Within r2SCAN+rVV10, the Al_n cluster (n = 2) on silylated α-cristobalite SiO2(101) (OSiMe3 coverage 2.4 nm⁻², OH coverage 2.4 nm⁻²) (lowest flat-lying form) (remark: may include a change of the surface itself; an atom lies within the surface; the flat form isn't level) is found to have a smallest Al-Al separation within the cluster of 2.72 Å, a shortest interatomic distance to H in the surface of 2.67 Å, a sum of the Bader charges of the cluster atoms of 0.17 e, a cluster net spin magnetic moment from Hirshfeld analysis of 1.6 μB and an adhesion energy of the cluster to the support, without cluster relaxation energy (positive = attractive) of 0.46 eV.